DFT results

When the recoil ejection of AlF from the surface of α-Al₂O₃(0001), clean to start with, with oxygen replaced by 2 fluorine atoms at 7.3 per nm² (kick along the outward normal to the group AlF as a whole with ligands that it shared with its neighbours, which has 2 Al-O, 3 Al-F and 1 F-Al bonds to the surface and whose Al lies 1.30 Å below the highest atom, 1.37 nm² cell at 0 K, one trajectory after a recoil of 8.921 eV, the departing fragment being the kicked atoms with any ligands that hung on them, less any that have broken away) is calculated with r2SCAN molecular dynamics (remark: may be off, as the trajectory didn't conserve energy well), the backward pull on the departing fragment at 8.88 fs is 5.32 eV/Å, the backward pull on the departing fragment at 19.06 fs is 3.49 eV/Å, the backward pull on the departing fragment at 31.86 fs is 3.12 eV/Å, the backward pull on the departing fragment at 47.88 fs is 0.95 eV/Å, the backward pull on the departing fragment at 64.65 fs is 0.62 eV/Å and the backward pull on the departing fragment at 84.25 fs is 1.67 eV/Å.

When the recoil ejection of HfF from the surface of amorphous HfO2 with 6.7 OH per nm², then modified (OH replaced by F: 1.7 per nm²) (kick along the outward normal to the group HfF as a whole, which has 5 Hf-O bonds to the surface and whose Hf lies 3.22 Å below the highest atom, 1.19 nm² cell at 0 K, one trajectory after a recoil of 17.91 eV, the departing fragment being the kicked atoms with any ligands that hung on them, less any that have broken away) is calculated with r2SCAN molecular dynamics (remark: may be off, as the trajectory didn't conserve energy well; a learned potential made the glass), the backward pull on the departing fragment at 13.3 fs is 5.74 eV/Å, the backward pull on the departing fragment at 26.8 fs is 6.97 eV/Å, the backward pull on the departing fragment at 41.8 fs is 5.87 eV/Å, the backward pull on the departing fragment at 58.3 fs is 2.56 eV/Å, the backward pull on the departing fragment at 77.8 fs is 5.03 eV/Å and the backward pull on the departing fragment at 101.8 fs is 2.86 eV/Å.

We ran r2SCAN molecular dynamics on the recoil ejection of SiF2 from the surface of rearranged form of amorphous SiO2 with free OH, then modified (added HF: 5.5 per nm²) (kick along the outward normal to the group SiF2 as a whole, which has 2 Si-O bonds to the surface and whose Si lies 2.10 Å below the highest atom, 1.45 nm² cell at 0 K, one trajectory after a recoil of 19.89 eV, the departing fragment being the kicked atoms with any ligands that hung on them, less any that have broken away) (remark: a learned potential made the glass) and found that its backward pull on the departing fragment at 7.09 fs is 6.28 eV/Å, its backward pull on the departing fragment at 14.27 fs is 6.99 eV/Å, its backward pull on the departing fragment at 22.92 fs is 6.82 eV/Å, its backward pull on the departing fragment at 32.37 fs is 4.96 eV/Å, its backward pull on the departing fragment at 44.34 fs is 3.73 eV/Å and its backward pull on the departing fragment at 57.84 fs is 3.16 eV/Å.

When the recoil ejection of Zn from the surface of reconstructed a-InGaZnO₄ surface with OH, further modified with 3.4 HF per nm² (kick along the outward normal to the Zn atom, which has 3 Zn-O and 1 Zn-F bonds to the surface and lies 1.29 Å below the highest atom, 1.16 nm² cell at 0 K, one trajectory after a recoil of 10.38 eV, the departing fragment being the kicked atoms with any ligands that hung on them, less any that have broken away) is calculated with r2SCAN molecular dynamics (remark: may be off, as the trajectory didn't conserve energy well; a learned potential made the glass), the backward pull on the departing fragment at 194.8 fs is -2.81 eV/Å, the backward pull on the departing fragment at 221.8 fs is 2.56 eV/Å, the backward pull on the departing fragment at 251.83 fs is -0.60 eV/Å and the backward pull on the departing fragment at 285.1 fs is 2.04 eV/Å.

When the recoil ejection of WO from the surface of pristine (001) facet of m-WO₃ (kick along the outward normal to the group WO as a whole, which has 5 W-O bonds to the surface and whose W lies 1.65 Å below the highest atom, 1.08 nm² cell at 0 K, one trajectory after a recoil of 13.67 eV, the departing fragment being the kicked atoms with any ligands that hung on them, less any that have broken away) is calculated with r2SCAN molecular dynamics (remark: may be off, as the trajectory didn't conserve energy well), the backward pull on the departing fragment at 15.33 fs is 6.93 eV/Å, the backward pull on the departing fragment at 31.24 fs is 8.15 eV/Å, the backward pull on the departing fragment at 52.18 fs is 4.91 eV/Å, the backward pull on the departing fragment at 80.25 fs is -1.15 eV/Å, the backward pull on the departing fragment at 107.25 fs is 2.48 eV/Å and the backward pull on the departing fragment at 137.25 fs is 3.08 eV/Å.

When the recoil ejection of SO2 from the surface of monolayer of MoS2, then modified (S replaced by 2 O: 5.7 per nm²) (kick along the outward normal to the group SO2 as a whole, which has 2 S-O bonds to the surface and whose S lies 0.71 Å below the highest atom, 1.40 nm² cell at 0 K, one trajectory after a recoil of 1.678 eV, the departing fragment being the kicked atoms with any ligands that hung on them, less any that have broken away) is calculated with r2SCAN molecular dynamics (remark: may be off, as the trajectory didn't conserve energy well), the backward pull on the departing fragment at 596.02 fs is 1.36 eV/Å.